crystal; symmetry; system; theory; remark; result
orthorhombic Sr₅Nb₅O₁₇; Pnnm, orthorhombic; neutral Sr-site vacancy, 4g position, fractional coordinates 0.49, 0.09, 0, Sr-rich chemical potential; DFT-r2SCAN; -; defect formation energy 3.3 eV
3R-gallium selenide; -; Se-site F, 3a position with (x, y, z) = (0, 0, 0.29); r2SCAN+rVV10 with HSE06 band edges; -; "zero phonon line (electron capture at charge 0) 1.03 eV; relaxation energy (electron capture at charge 0) 0.83 eV; mean phonon energy (electron capture at charge 0) 13 meV; lower bound on the Huang Rhys factor (electron capture at charge 0) 64.1; classical barrier to nonradiative capture (electron capture at charge 0) 0.01 eV"
Tl6SCl4; P4/mnc; (001) surface, ending in half a plane of Cl over Tl; r2SCAN+rVV10; -; surface energy 0.4 J/m2
monoclinic hafnium oxide; P2₁/c, monoclinic; Ca-Cu pair (Ca_Hf–Cuᵢ); DFT-r2SCAN; -; "binding energy (positive if they attract) (Ca_Hf(-1) + Cu_i(+2) → Ca_Hf–Cu_i(+1)) 1.87 eV; binding energy (positive if they attract) (Ca_Hf(-2) + Cu_i(+2) → Ca_Hf–Cu_i(0)) 1.34 eV; binding energy (positive if they attract) (Ca_Hf(-2) + Cu_i(+1) → Ca_Hf–Cu_i(-1)) 0.75 eV; binding energy (positive if they attract) (Ca_Hf(-2) + Cu_i(-1) → Ca_Hf–Cu_i(-3)) 0.09 eV"
tetragonal Zr₂CoH₅ (001) surface; P4/ncc, tetragonal; outermost layer 4 Zr, subsurface 4 H and Co; DFT-r2SCAN; -; work function 3.6 eV
monoclinic Cu₂CdGeSe₃S (010) surface; Cm, monoclinic; outermost layer half a plane of CuSe, subsurface CuSe, from the bulk band edges; DFT-HSE06; -; ionization energy 6.0 eV
silicon; -; F interstitial migration, 1+ charge state; RPA+ on r2SCAN's orbitals; "At the lowest form or the saddle a carrier is only weakly bound, and spreads over much of the supercell; r2SCAN's gap at that k-point is only 0.23 eV in one structure, and the RPA is unsure at small gaps; not checked against measurements"; migration barrier (in all three dimensions) 1.87 eV
orthorhombic Sr(VO)₂(AsO₄)₂ (011) surface; P2₁2₁2₁, orthorhombic; outermost layer OAs (out of OAs₂), subsurface 2 O (out of O₅As) and OAs, from the bulk band edges; r2SCAN+U; -; electron affinity 5.3 eV
corundum (alumina); -; Si-Zn pair (Si_Al–Zn_Al); PBE0; "some electrons of Si_Al–Zn_Al(-4) may be the host's own; Si_Al–Zn_Al(-4) may not be converged"; metastable transition level above valence band (-3/-4) 8.42 eV
orthorhombic TaNb₂B₄ (011) surface; Immm, orthorhombic; outermost layer half a plane of Ta, subsurface Nb; DFT-r2SCAN; -; tensile surface stress averaged over directions 3.5 N/m
β-MoSi2; P6222; Si vacancy, in the growth that favours it most; r2SCAN with HSE06 band edges; further charges may be stable; formation energy with Fermi level in mid gap -0.45 eV
monoclinic Ba₃SrRu₂O₉; C2/c, monoclinic; -; DFT-r2SCAN; -; volume 16 Å³/atom
monoclinic ErMoO₄Cl; C2/m, monoclinic; Cl-on-O antisite defect, crystallographic position 8j, x/a = 0.2, y/b = 0.31, z/c = 0.15; r2SCAN with HSE06 band edges; -; "zero phonon line (hole capture at charge 0) 2.36 eV; relaxation energy (hole capture at charge 0) 0.97 eV; mean phonon energy (hole capture at charge 0) 68 meV; lower bound on the Huang Rhys factor (hole capture at charge 0) 14.3; classical barrier to nonradiative capture (hole capture at charge 0) 0.50 eV; emission peak if radiative (hole capture at charge 0) 1.39 eV"
La3HfBi5; P63/mcm; neutral Hf vacancy, Hf-rich; r2SCAN+rVV10; -; defect formation energy 2.1 eV
orthorhombic Pb₃ZrTi₂O₉; Pmm2, orthorhombic; Ti-site Al; DFT-HSE06; further charges may be stable; "transition level above valence band (+1/-1) 0.17 eV; transition level below conduction band (+1/-1) 3.22 eV"
tetragonal CaSiP₂ (102) surface; P4₁2₁2, tetragonal; outermost layer 2 Ca (out of Ca₃Si), subsurface Si (out of Ca₃Si) and P; DFT-r2SCAN; -; work function 4.1 eV
orthorhombic HgCd₂Te₃; Cmc2₁, orthorhombic; Cd-site vacancy; r2SCAN+rVV10 with HSE06 band edges; further charges may be stable; "zero phonon line (electron capture at charge 0) 0.66 eV; relaxation energy (electron capture at charge 0) 1.33 eV; mean phonon energy (electron capture at charge 0) 10 meV; lower bound on the Huang Rhys factor (electron capture at charge 0) 131.4; classical barrier to nonradiative capture (electron capture at charge 0) 0.09 eV"
orthorhombic Mg₅MnRh₆; Cmmm, orthorhombic; neutral Rh-site vacancy, 8n site at (0, 0.16, 0.25), Rh-rich conditions; DFT-r2SCAN; -; defect formation energy 1.3 eV
2H-tungsten diselenide; -; W-site Ru; DFT-HSE06; -; "zero phonon line (electron capture at charge +1) 1.04 eV; relaxation energy (electron capture at charge +1) 0.18 eV; mean phonon energy (electron capture at charge +1) 17 meV; lower bound on the Huang Rhys factor (electron capture at charge +1) 11.1; classical barrier to nonradiative capture (electron capture at charge +1) 1.01 eV; emission peak if radiative (electron capture at charge +1) 0.86 eV"
stillwellite-type barium borophosphate (112̄0) surface; -; outermost layer 2 O, subsurface BaP, 2 O and 2 B, from the bulk band edges; DFT-r2SCAN; -; ionization energy 7.0 eV
orthorhombic Sc₃P₂ (100) surface; Pnma, orthorhombic; outermost layer Sc, subsurface ScP; DFT-r2SCAN; -; outer atoms move out from slab middle (Sc) -0.35 Å
alpha-quartz silica; -; Al-As pair (Al_Si–As_Si); DFT-HSE06; -; "metastable transition level above valence band (0/-1) 5.62 eV; metastable transition level below conduction band (0/-1) 2.17 eV; metastable transition level above valence band (-1/-2) 5.42 eV; metastable transition level below conduction band (-1/-2) 2.37 eV"
orthorhombic Ca₂Ir₃Al₉; Cmcm, orthorhombic; neutral Al-site vacancy, 8f site at (0, 0.33, 0.04), Al-rich conditions; DFT-r2SCAN; -; "unrelaxed formation energy 2.79 eV; change of net moment 0.0 μB"
chalcopyrite cadmium silicon phosphide; -; Si-site vacancy, under the most favorable growth conditions for the defect; r2SCAN with HSE06 band edges; -; formation energy with Fermi level in mid gap 2.21 eV